Simulation summary

## alpha-SnS (Pnma), (010) surface, 8.0 Å film
r2SCAN results
remark: doubtful: it includes the strain energy of another functional's geometry
surface energy: 0.40 J/m^2

## LiZn3 (P63/mmc, #194), point defect Ag(Zn), 8.33% Ag
PBEsol results
remark: doubtful: the k-mesh, or the interpolation on it, may be too coarse
density of states within about 0.4 eV of the Fermi energy: 0.265 states/eV per atom

## CdMgTe4Zn2 (Pmm2, #25)
r2SCAN results
mean atomic volume: 31.4 Å^3/atom

## 4H hexagonal metallic silver
AM05 results
remark: doubtful
density of states within about 0.4 eV of the Fermi energy: 0.266 states/eV per atom

## Ba3HfO9Ti2 (P-3m1, #164)
PBE results
mean atomic volume: 13.6 Å^3/atom

## cuprostibite (dicopper antimonide), (100)-oriented surface, 10.1 Å film
r2SCAN results
vacuum work function: 4.64 eV

## SSeZn2 (Cm, #8), neutral point defect V(S) (site 1 of 3), 36-atom cell
WC results
computed widest band gap in the vicinity of the Fermi level: 1.956 eV
computed occupied-unoccupied gap: 1.956 eV

## (100)-oriented FeNi surface (C2, #5), 4.0 Å film
PBEsol results
surface energy: 2.36 J/m^2

## AuCdSn2 (P-3m1), (10-10) surface, 11.7 Å film
PBEsol results
density of states within about 0.2 eV of the Fermi energy: 0.386 states/eV per atom

## GeO4Si (Cmmm, #65), point defect N(O) (next to 1 Ge and 2 Si), 1 in 16
PBEsol results
remark: doubtful
total magnetization of the cell: 1 μB
highest spin moment of any atom: 0.294 μB

## (010)-oriented HfN2Zr surface (C2/m, #12), 6.4 Å film
PBEsol results
mean nearest-neighbour (NN) spacing: 2.143 Å
vertical distance between the film's topmost and bottommost nuclei: 4.645 Å
minimum atomic pair distance r_min: 2.101 Å

## (110)-oriented CdMgTe2 surface (I-42d, #122), 6.9 Å film
PBE0@PBE results
computed band gap Eg: 3.31 eV